Simulation summary

Task: estimate the PBEsol result for GaAl₅N₆ (space group R3).
Answer: electron effective mass m* 0.28 m_e